crystal, system, functional, remark, result
"CH3CHC on Ni-terminated δ-Ni2Si(100), indexed with b < a < c", -, r2SCAN+rVV10//rev-vdW-DF2, the same calculation in rev-vdW-DF2 missed its lab check, formation energy (against CH4(g) and H2(g)) 2.98 eV
the gas-phase ion-pair formation e⁻ + PtOBr → PtBr⁺ + O⁻ + e⁻, -, PBE0-D3(BJ)//ωB97X-D3(BJ), not checked against measurements; a ground state's spin is unsure, thermochemical threshold energy at 0 K 11.76 eV
the reaction CH3N(CH)NH2* → CH3NCH* + NH2* on Ni(111), -, r2SCAN+rVV10//rev-vdW-DF2, not checked against measurements, reaction energy (each species adsorbed separately) -1.59 eV
oxygen outdiffusion at the copper (111) surface, "2.0 O atoms/nm², from its most stable site up to 2.15 Å deep to that on the surface", BEEF-vdW on rescaled rev-vdW-DF2 geometries, -, overall barrier (without zero-point energy) 0.02 eV
"H2 adsorbed on fluorinated β-Ga2O3(010), with 2.9 terminal F and 8.7 bridging F per nm²", "coverage 0.73 per nm², intact", r2SCAN+rVV10, "not checked against measurements; the surface is metastable, as it has a lower form", adsorption energy (negative if bound) -0.27 eV
w-aluminum nitride, "pair made of a N vacancy defect and Ge at the Al position (v_N–Ge_Al), in its lowest form at each charge", r2SCAN meta-GGA, its two charges lie on unlike sites or axes; not checked against measurements, transition level above valence band (+1/0) 2.91 eV; pressure coefficient of the transition level's height above the valence band (+1/0) 4 meV/GPa; pressure coefficient of the transition level's depth below the conduction band (+1/0) 39 meV/GPa
gaseous Ta(OMe), name: methoxotantalum, CCSD(T)//ωB97X-D3(BJ), not checked against measurements; spin-contaminated, vertical ionization energy 6.70 eV; vertical electron affinity 0.29 eV; adiabatic electron affinity 0.32 eV
tetragonal polymorph of Hf0.5Zr0.5O2 (P42/nmc) with silicon replacing 6.25% of the host cations, "clamped to the polar phase's (111) plane at -1% biaxial strain, in its own lowest orientation, one quasi-random Hf15Zr15Si2O64 cell", r2SCAN+rVV10, "the tetragonal cell is distorted, and is tetragonal only on average", volume per cation site 33.43 Å³; mean in-plane stress (positive if tensile) 1.4 GPa